A sheet of TaMoS2Te2 was studied in HSE (remark: doubtful), where its work function equals 5.0 eV.

The (001) surface of NiAu2Zn2 (C2/m) (10.6 Å film) was studied in DFT-LDA, where its density of states within about 0.2 eV of the Fermi level equals 0.435 states/eV per atom.

A neutral Hg vacancy in CdHgZn2S4 (P-42m) (32-atom cell, from the pure elements) was studied in r²SCAN, where its formation energy equals 2.9 eV.

Sb substituting for Sn (site 3 of 5) in SiSn (C2) (1 in 15) was studied in AM05 (remark: doubtful: it includes the strain energy of another functional's geometry), where its substitution energy equals 0.4 eV.